[DFT (r2SCAN)] Ba6Mg23 (Fm-3m), element: Ba: average binding energy of barium to the host lattice = 1.83 eV, Ba-induced volumetric strain with respect to the empty framework = 16.6 %, ΔE vs. competing phases (all Ba extracted) = 372 meV per atom